Computed values

MoNZr (space group P4/nmm, No. 129), wavelength: 633, thickness: 10 / r2SCAN, for the best-conducting or the mean polarisation (remark: above a zero of ε1 at 1.09 eV that is too damped to count) / energy of the lowest plasmon for the best-conducting or the mean polarisation 15.54 eV
Cs2In7Sb (space group P4mm, No. 99), wavelength: 633, thickness: 10 / r2SCAN+rVV10, for the best-conducting or the mean polarisation (remark: above a zero of ε1 at 1.05 eV that is too damped to count) / energy of the lowest plasmon for the best-conducting or the mean polarisation 9.42 eV